As measured, SnO (P4/nmm) has an ionisation energy of 4.65 eV (film, p-type, measured in air, photoelectron spectroscopy in air). Calculations on a nanosheet of romarchite (tin monoxide) (2L) with PBE+D3(BJ) yield a valence band maximum below the vacuum level of 4.52 eV.

Calculations on the NbMo<sub>2</sub>(0001) surface [P-3m1] (5.6 Å thick film) with GGA-PBE yield a density of states within about 0.2 eV of the Fermi energy of 1.266 states/eV per atom.

With GGA-PBE, we obtain for the Pb<sub>2</sub>SSe(110) surface [P4mm] (12.3 Å thick film) an average nearest-neighbor distance of 2.804 Å, an extent of the slab's atomic coordinates along the surface normal of 9.165 Å and a separation of the closest pair of atoms of 2.726 Å.

With GGA-PBE, we obtain for HfWN2 [P-6] a density of states within about 0.4 eV of the Fermi energy of 0.149 states/eV per atom.